First-principles data

According to DFT-r2SCAN, LaPt$_{2}$ on GaAs(110) has an interfacial energy of 0.30 J/m2.